Relaxed structures from a DFT study of SiHCl2 adsorbed on Ni-terminated δ-Ni2Si(100) (axes b < a < c) precovered with 5.7 CO per nm²

They can include metastable forms and reference structures, such as a clean host or a free molecule. Learned potentials proposed many of the starting structures, and made any amorphous part.

A slab (C6Cl2HNi48O6Si25), relaxed in rev-vdW-DF2 with the first 32 atoms held:
88
Lattice="10.2355 0 0 -0.551 10.2207 0 0 0 22.5" pbc="T T F"
Ni 0.311 1.679 6
Ni 7.85 4.234 6
Ni 5.154 6.789 6
Ni 2.457 9.344 6
Ni 4.737 0.949 6.646
Ni 2.041 3.504 6.646
Ni 9.58 6.059 6.646
Ni 6.883 8.614 6.646
Si 9.008 0.055 6.872
Si 6.311 2.61 6.872
Si 3.615 5.165 6.872
Si 0.918 7.72 6.872
Si 2.542 1.332 7.232
Si -0.155 3.887 7.232
Si 7.384 6.443 7.232
Si 4.687 8.998 7.232
Ni 8.507 2.226 7.459
Ni 5.81 4.782 7.459
Ni 3.114 7.337 7.459
Ni 0.417 9.892 7.459
Ni 6.777 0.401 8.104
Ni 4.081 2.956 8.104
Ni 1.384 5.511 8.104
Ni 8.923 8.067 8.104
Ni 0.762 2.154 8.508
Ni 8.3 4.709 8.508
Ni 5.604 7.264 8.508
Ni 2.907 9.819 8.508
Ni 9.268 0.329 9.154
Ni 6.571 2.884 9.154
Ni 3.874 5.439 9.154
Ni 1.178 7.994 9.154
Si 5.006 1.223 9.294
Si 2.302 3.787 9.304
Si 9.848 6.336 9.306
Si 7.143 8.897 9.295
Si 8.745 2.477 9.733
Si 6.062 5.039 9.744
Si 0.661 10.157 9.744
Si 3.35 7.587 9.764
Ni 2.794 1.602 9.886
Ni 0.082 4.138 9.896
Ni 7.639 6.709 9.887
Ni 4.924 9.248 9.914
Ni 7.245 0.894 10.646
Ni 4.56 3.449 10.642
Ni 1.82 5.973 10.592
Ni 9.389 8.571 10.643
Ni 0.251 1.648 11.055
Ni 7.823 4.171 11.055
Ni 5.102 6.701 11.114
Ni 2.373 9.289 11.113
Ni 4.68 0.872 11.489
Ni 1.985 3.46 11.517
Ni 9.538 6.002 11.519
Ni 6.808 8.554 11.491
Si 2.483 1.277 12.142
Si 6.214 2.49 12.116
Si 3.547 5.056 12.118
Si 7.331 6.381 12.144
Si 0.811 7.646 12.12
Si 8.342 10.171 12.118
Si -0.197 3.842 12.195
Si 4.594 8.901 12.214
Ni 3.033 7.254 12.478
Ni 8.469 2.186 12.578
Ni 5.811 4.711 12.577
Ni 0.347 9.888 12.576
Ni 6.659 0.279 12.971
Ni 3.986 2.836 12.97
Ni 1.318 5.439 12.979
Ni 8.806 7.966 12.971
C 0.948 0.201 14.267
C 8.64 2.357 14.332
C 6.341 4.773 14.267
H 1.251 5.352 14.565
Si 2.419 6.607 14.568
C 6.427 0.046 14.713
C 3.865 2.528 14.713
C 8.491 7.838 14.712
O 0.921 0.647 15.326
O 6.788 4.755 15.327
O 8.744 2.455 15.473
O 3.79 2.278 15.832
Cl 3.845 5.795 15.826
O 8.226 7.76 15.827
Cl 1.504 7.963 15.832
O 5.706 10.104 15.837

A slab (C6Cl2HNi48O6Si25), relaxed in rev-vdW-DF2 with the first 32 atoms held:
88
Lattice="10.2355 0 0 -0.551 10.2207 0 0 0 22.5" pbc="T T F"
Ni 0.311 1.679 6
Ni 7.85 4.234 6
Ni 5.154 6.789 6
Ni 2.457 9.344 6
Ni 4.737 0.949 6.646
Ni 2.041 3.504 6.646
Ni 9.58 6.059 6.646
Ni 6.883 8.614 6.646
Si 9.008 0.055 6.872
Si 6.311 2.61 6.872
Si 3.615 5.165 6.872
Si 0.918 7.72 6.872
Si 2.542 1.332 7.232
Si -0.155 3.887 7.232
Si 7.384 6.443 7.232
Si 4.687 8.998 7.232
Ni 8.507 2.226 7.459
Ni 5.81 4.782 7.459
Ni 3.114 7.337 7.459
Ni 0.417 9.892 7.459
Ni 6.777 0.401 8.104
Ni 4.081 2.956 8.104
Ni 1.384 5.511 8.104
Ni 8.923 8.067 8.104
Ni 0.762 2.154 8.508
Ni 8.3 4.709 8.508
Ni 5.604 7.264 8.508
Ni 2.907 9.819 8.508
Ni 9.268 0.329 9.154
Ni 6.571 2.884 9.154
Ni 3.874 5.439 9.154
Ni 1.178 7.994 9.154
Si 5.002 1.226 9.298
Si 2.302 3.787 9.302
Si 9.848 6.336 9.301
Si 7.147 8.894 9.303
Si 6.052 5.05 9.736
Si 3.351 7.586 9.737
Si 0.67 10.147 9.739
Si 8.745 2.475 9.771
Ni 2.793 1.598 9.893
Ni 0.086 4.142 9.913
Ni 7.638 6.711 9.892
Ni 4.924 9.247 9.878
Ni 7.207 0.848 10.585
Ni 4.544 3.465 10.645
Ni 1.856 6.006 10.653
Ni 9.403 8.567 10.653
Ni 0.28 1.588 11.104
Ni 7.769 4.206 11.09
Ni 5.097 6.748 11.062
Ni 2.418 9.276 11.065
Ni 4.689 0.887 11.509
Ni 1.974 3.445 11.503
Ni 9.525 5.995 11.501
Ni 6.828 8.573 11.515
Si 6.207 2.533 12.085
Si 3.503 5.062 12.134
Si 0.829 7.606 12.127
Si 8.385 10.17 12.136
Si 2.487 1.267 12.159
Si 9.999 3.805 12.208
Si 7.321 6.393 12.155
Si 4.65 8.96 12.162
Ni 8.43 2.155 12.398
Ni 5.748 4.769 12.59
Ni 3.09 7.301 12.589
Ni 0.411 9.825 12.602
Ni 6.717 0.351 12.987
Ni 3.979 2.845 12.976
Ni 1.273 5.399 12.982
Ni 8.822 7.955 12.982
C 5.825 5.12 14.323
C 3.36 7.502 14.329
C 0.845 9.809 14.321
Si 7.96 1.954 14.568
C 3.744 2.638 14.721
C 1.107 5.216 14.738
C 8.627 7.732 14.73
H 7.202 3.055 15.218
Cl 6.717 0.271 15.265
O 5.82 5.4 15.44
O 1.206 9.709 15.409
O 3.545 7.616 15.458
Cl 9.673 1.756 15.725
O 3.569 2.494 15.847
O 1 5.1 15.876
O 8.493 7.57 15.86

A slab (C6Cl2HNi48O6Si25), relaxed in rev-vdW-DF2 with the first 32 atoms held:
88
Lattice="10.2355 0 0 -0.551 10.2207 0 0 0 22.5" pbc="T T F"
Ni 0.311 1.679 6
Ni 7.85 4.234 6
Ni 5.154 6.789 6
Ni 2.457 9.344 6
Ni 4.737 0.949 6.646
Ni 2.041 3.504 6.646
Ni 9.58 6.059 6.646
Ni 6.883 8.614 6.646
Si 9.008 0.055 6.872
Si 6.311 2.61 6.872
Si 3.615 5.165 6.872
Si 0.918 7.72 6.872
Si 2.542 1.332 7.232
Si -0.155 3.887 7.232
Si 7.384 6.443 7.232
Si 4.687 8.998 7.232
Ni 8.507 2.226 7.459
Ni 5.81 4.782 7.459
Ni 3.114 7.337 7.459
Ni 0.417 9.892 7.459
Ni 6.777 0.401 8.104
Ni 4.081 2.956 8.104
Ni 1.384 5.511 8.104
Ni 8.923 8.067 8.104
Ni 0.762 2.154 8.508
Ni 8.3 4.709 8.508
Ni 5.604 7.264 8.508
Ni 2.907 9.819 8.508
Ni 9.268 0.329 9.154
Ni 6.571 2.884 9.154
Ni 3.874 5.439 9.154
Ni 1.178 7.994 9.154
Si 5.002 1.226 9.299
Si 2.302 3.787 9.303
Si 9.848 6.336 9.3
Si 7.147 8.895 9.303
Si 6.052 5.05 9.736
Si 3.352 7.586 9.737
Si 0.671 10.147 9.739
Si 8.745 2.475 9.771
Ni 2.793 1.599 9.894
Ni 0.086 4.143 9.912
Ni 7.637 6.712 9.891
Ni 4.924 9.247 9.88
Ni 7.207 0.85 10.585
Ni 4.545 3.465 10.646
Ni 1.857 6.005 10.653
Ni 9.402 8.567 10.652
Ni 0.283 1.588 11.102
Ni 7.769 4.207 11.088
Ni 5.098 6.748 11.062
Ni 2.42 9.275 11.065
Ni 4.688 0.889 11.51
Ni 1.973 3.447 11.504
Ni 9.523 5.997 11.5
Ni 6.826 8.574 11.515
Si 6.207 2.533 12.088
Si 3.504 5.062 12.136
Si 0.829 7.607 12.123
Si 8.385 10.171 12.134
Si 2.486 1.268 12.16
Si 9.999 3.806 12.207
Si 7.321 6.395 12.154
Si 4.649 8.962 12.167
Ni 8.432 2.156 12.394
Ni 5.749 4.77 12.59
Ni 3.09 7.299 12.589
Ni 0.412 9.825 12.601
Ni 6.716 0.351 12.985
Ni 3.979 2.846 12.977
Ni 1.27 5.402 12.983
Ni 8.821 7.958 12.982
C 5.839 5.12 14.322
C 3.359 7.482 14.331
C 0.854 9.801 14.318
Si 7.993 1.972 14.568
C 3.736 2.642 14.721
C 1.075 5.244 14.737
C 8.612 7.757 14.731
H 7.245 3.078 15.221
Cl 6.743 0.298 15.267
O 5.846 5.4 15.439
O 1.221 9.694 15.403
O 3.545 7.577 15.462
Cl 9.711 1.766 15.716
O 3.552 2.494 15.847
O 0.943 5.158 15.876
O 8.461 7.613 15.861

A slab (C6Cl2HNi48O6Si25), relaxed in rev-vdW-DF2 with the first 32 atoms held:
88
Lattice="10.2355 0 0 -0.551 10.2207 0 0 0 22.5" pbc="T T F"
Ni 0.311 1.679 6
Ni 7.85 4.234 6
Ni 5.154 6.789 6
Ni 2.457 9.344 6
Ni 4.737 0.949 6.646
Ni 2.041 3.504 6.646
Ni 9.58 6.059 6.646
Ni 6.883 8.614 6.646
Si 9.008 0.055 6.872
Si 6.311 2.61 6.872
Si 3.615 5.165 6.872
Si 0.918 7.72 6.872
Si 2.542 1.332 7.232
Si -0.155 3.887 7.232
Si 7.384 6.443 7.232
Si 4.687 8.998 7.232
Ni 8.507 2.226 7.459
Ni 5.81 4.782 7.459
Ni 3.114 7.337 7.459
Ni 0.417 9.892 7.459
Ni 6.777 0.401 8.104
Ni 4.081 2.956 8.104
Ni 1.384 5.511 8.104
Ni 8.923 8.067 8.104
Ni 0.762 2.154 8.508
Ni 8.3 4.709 8.508
Ni 5.604 7.264 8.508
Ni 2.907 9.819 8.508
Ni 9.268 0.329 9.154
Ni 6.571 2.884 9.154
Ni 3.874 5.439 9.154
Ni 1.178 7.994 9.154
Si 5.005 1.235 9.307
Si 2.309 3.788 9.314
Si 9.851 6.342 9.307
Si 7.155 8.901 9.304
Si 8.75 2.481 9.737
Si 6.061 5.045 9.727
Si 3.363 7.601 9.727
Si 0.658 10.148 9.737
Ni 2.784 1.602 9.892
Ni 0.101 4.144 9.892
Ni 7.641 6.711 9.887
Ni 4.941 9.269 9.887
Ni 7.251 0.905 10.676
Ni 4.57 3.454 10.651
Ni 1.855 6.027 10.651
Ni 9.401 8.567 10.676
Ni 0.202 1.564 11.11
Ni 7.764 4.156 11.081
Ni 5.103 6.736 11.068
Ni 2.384 9.254 11.081
Ni 4.663 0.887 11.514
Ni 1.954 3.413 11.541
Ni 9.521 5.982 11.515
Ni 6.826 8.555 11.502
Si 3.553 5.1 12.035
Si 2.465 1.198 12.131
Si 9.95 3.804 12.131
Si 7.315 6.368 12.144
Si 4.617 8.925 12.144
Si 6.185 2.496 12.154
Si 0.811 7.588 12.155
Si 8.349 10.161 12.188
Ni 8.425 2.173 12.637
Ni 5.762 4.731 12.599
Ni 3.066 7.286 12.599
Ni 0.368 9.807 12.637
Ni 6.645 0.267 12.998
Ni 3.883 2.865 12.983
Ni 1.303 5.31 12.983
Ni 8.796 7.928 12.998
Si 1.912 3.369 14.092
C 5.959 5.01 14.339
C 3.334 7.498 14.339
C 8.473 2.458 14.385
C 0.652 9.871 14.384
H 0.952 2.355 14.583
C 6.353 0.096 14.736
C 8.633 7.636 14.737
Cl 3.683 2.808 15.292
Cl 1.256 5.107 15.293
O 8.454 2.653 15.519
O 6.09 5.205 15.465
O 3.522 7.639 15.465
O 0.849 9.862 15.518
O 8.536 7.43 15.864
O 5.594 10.215 15.862

A slab (C6Cl2HNi48O6Si25), relaxed in rev-vdW-DF2 with the first 32 atoms held:
88
Lattice="10.2355 0 0 -0.551 10.2207 0 0 0 22.5" pbc="T T F"
Ni 0.311 1.679 6
Ni 7.85 4.234 6
Ni 5.154 6.789 6
Ni 2.457 9.344 6
Ni 4.737 0.949 6.646
Ni 2.041 3.504 6.646
Ni 9.58 6.059 6.646
Ni 6.883 8.614 6.646
Si 9.008 0.055 6.872
Si 6.311 2.61 6.872
Si 3.615 5.165 6.872
Si 0.918 7.72 6.872
Si 2.542 1.332 7.232
Si -0.155 3.887 7.232
Si 7.384 6.443 7.232
Si 4.687 8.998 7.232
Ni 8.507 2.226 7.459
Ni 5.81 4.782 7.459
Ni 3.114 7.337 7.459
Ni 0.417 9.892 7.459
Ni 6.777 0.401 8.104
Ni 4.081 2.956 8.104
Ni 1.384 5.511 8.104
Ni 8.923 8.067 8.104
Ni 0.762 2.154 8.508
Ni 8.3 4.709 8.508
Ni 5.604 7.264 8.508
Ni 2.907 9.819 8.508
Ni 9.268 0.329 9.154
Ni 6.571 2.884 9.154
Ni 3.874 5.439 9.154
Ni 1.178 7.994 9.154
Si 4.998 1.239 9.31
Si 2.307 3.786 9.344
Si 9.85 6.335 9.307
Si 7.155 8.901 9.303
Si 8.753 2.478 9.74
Si 6.067 5.046 9.72
Si 3.367 7.602 9.73
Si 0.654 10.152 9.738
Ni 2.777 1.603 9.918
Ni 0.094 4.136 9.913
Ni 7.645 6.712 9.887
Ni 4.942 9.28 9.88
Ni 4.573 3.459 10.634
Ni 1.852 6.013 10.62
Ni 7.255 0.908 10.681
Ni 9.393 8.566 10.67
Ni 5.134 6.747 11.044
Ni 0.199 1.556 11.132
Ni 7.766 4.16 11.076
Ni 2.401 9.279 11.051
Ni 4.668 0.913 11.53
Ni 9.523 5.983 11.522
Ni 6.833 8.564 11.502
Ni 1.926 3.401 11.592
Si 3.56 5.107 11.979
Si 6.202 2.518 12.141
Si 7.321 6.368 12.144
Si 0.832 7.588 12.093
Si 4.635 8.96 12.127
Si 2.475 1.2 12.175
Si 9.953 3.819 12.181
Si 8.352 10.165 12.205
Ni 3.096 7.304 12.53
Ni 8.427 2.184 12.643
Ni 5.763 4.75 12.603
Ni 0.38 9.781 12.617
Ni 6.653 0.286 13.011
Ni 3.952 2.88 12.976
Ni 1.311 5.357 12.976
Ni 8.8 7.923 12.998
Si 2.115 3.504 14.077
C 3.499 7.585 14.236
C 0.731 9.524 14.335
C 8.309 2.561 14.371
C 5.855 5.022 14.354
H 3.68 3.187 14.543
C 8.507 7.658 14.725
C 6.483 0.052 14.761
Cl 1.102 2.194 15.315
Cl 1.718 5.3 15.283
O 3.805 7.78 15.328
O 0.992 9.266 15.427
O 8.131 2.841 15.472
O 5.894 5.204 15.488
O 8.301 7.469 15.841
O 5.833 10.127 15.896

A slab (C6Ni48O6Si24), relaxed in rev-vdW-DF2 with the first 32 atoms held:
84
Lattice="10.2355 0 0 -0.551 10.2207 0 0 0 22.5" pbc="T T F"
Ni 0.311 1.679 6
Ni 7.85 4.234 6
Ni 5.154 6.789 6
Ni 2.457 9.344 6
Ni 4.737 0.949 6.646
Ni 2.041 3.504 6.646
Ni 9.58 6.059 6.646
Ni 6.883 8.614 6.646
Si 9.008 0.055 6.872
Si 6.311 2.61 6.872
Si 3.615 5.165 6.872
Si 0.918 7.72 6.872
Si 2.542 1.332 7.232
Si -0.155 3.887 7.232
Si 7.384 6.443 7.232
Si 4.687 8.998 7.232
Ni 8.507 2.226 7.459
Ni 5.81 4.782 7.459
Ni 3.114 7.337 7.459
Ni 0.417 9.892 7.459
Ni 6.777 0.401 8.104
Ni 4.081 2.956 8.104
Ni 1.384 5.511 8.104
Ni 8.923 8.067 8.104
Ni 0.762 2.154 8.508
Ni 8.3 4.709 8.508
Ni 5.604 7.264 8.508
Ni 2.907 9.819 8.508
Ni 9.268 0.329 9.154
Ni 6.571 2.884 9.154
Ni 3.874 5.439 9.154
Ni 1.178 7.994 9.154
Si 5.008 1.224 9.32
Si 2.31 3.785 9.3
Si 9.846 6.343 9.3
Si 7.144 8.899 9.321
Si 6.05 5.046 9.734
Si 3.346 7.582 9.745
Si 0.668 10.146 9.734
Si 8.738 2.47 9.795
Ni 2.799 1.597 9.895
Ni 0.092 4.148 9.892
Ni 7.635 6.714 9.895
Ni 4.91 9.233 9.907
Ni 7.182 0.828 10.515
Ni 4.592 3.45 10.678
Ni 1.855 6.008 10.664
Ni 9.388 8.604 10.678
Ni 0.331 1.601 11.081
Ni 7.772 4.249 11.081
Ni 5.079 6.721 11.08
Ni 2.392 9.267 11.08
Ni 4.675 0.882 11.529
Ni 1.991 3.45 11.497
Ni 9.529 6.006 11.497
Ni 6.82 8.548 11.529
Si 3.52 5.057 12.142
Si 0.815 7.62 12.142
Si 2.491 1.259 12.163
Ni 8.446 2.162 12.219
Si 6.215 2.506 12.21
Si 10.011 3.814 12.173
Si 7.313 6.388 12.163
Si 4.636 8.944 12.209
Si 8.358 10.173 12.21
Ni 5.765 4.755 12.633
Ni 3.067 7.287 12.596
Ni 0.392 9.846 12.633
Ni 6.706 0.326 12.859
Ni 3.965 2.842 13.002
Ni 1.27 5.391 12.986
Ni 8.816 7.945 13.002
C 3.246 7.479 14.346
C 5.937 4.994 14.379
C 0.62 10.032 14.379
C 3.687 2.687 14.744
C 1.05 5.154 14.727
C 8.68 7.656 14.744
O 6.027 5.153 15.515
O 3.355 7.596 15.486
O 0.772 10.133 15.515
O 3.492 2.582 15.873
O 0.897 4.989 15.855
O 8.589 7.452 15.872
